First-principles data

[DFT (r2SCAN)] Nb₂OsPtSn₂ [I4̄2d]: EFG tensor eigenvalue Vzz for Os = 2.42 ×10²¹ V/m², EFG asymmetry (Os) = 0.00
[r²SCAN+rVV10 shifted to the HSE06 gap] C₂₂H₁₂S₂ [P1]: energy at which direct absorption first reaches 10 per micrometre = 2.25 eV
[DFT (r2SCAN)] TaCoIrZn [F-43m], 193Ir Mössbauer spectrum: Mössbauer quadrupole splitting of iridium = -0.14 mm/s, EFG tensor eigenvalue Vzz for Ir = -0.89 ×10²¹ V/m², EFG asymmetry (Ir) = 0.00
[DFT (r2SCAN)] CoPt₄ [R3̄m]: EFG tensor eigenvalue Vzz for Co = 1.24 ×10²¹ V/m², Co quadrupolar coupling magnitude = 12.6 MHz, highest pure quadrupole resonance frequency of cobalt = 2.69 MHz
[r²SCAN with spin–orbit coupling] C₉H₁₄GdN₃O₁₀ [P1̄]: magnetocrystalline anisotropy constant = 0.060 MJ/m³, magnetocrystalline anisotropy (MCA) = 0.13 meV per magnetic atom
[DFT (r2SCAN)] Sr₂IrInC [P4/mmm], 193Ir Mössbauer effect: Mössbauer quadrupole splitting of iridium = -11.99 mm/s, EFG tensor eigenvalue Vzz for Ir = -77.7 ×10²¹ V/m², EFG asymmetry (Ir) = 0.00
[r²SCAN with spin–orbit coupling] Mn4As3P [Pmm2]: magnetocrystalline anisotropy constant = 0.0015 MJ/m³
[DFT (r2SCAN)] Y₂Ir₂Ga [C2/c], 193Ir Mössbauer effect: Mössbauer quadrupole splitting of iridium = -5.65 mm/s, EFG tensor eigenvalue Vzz for Ir = -32.8 ×10²¹ V/m², EFG asymmetry (Ir) = 0.85